Calculations on Cd$_{5}$MgSSe$_{5}$ (R3) with DFT (r2SCAN) yield a density of 5.042 g/cm³, a mean distance to the nearest neighbour of 2.576 Å, a lattice constant a of 7.428 Å, a lattice constant c of 20.95 Å and a mean distance from the Mg site to its 4 nearest neighbours of 2.568 Å.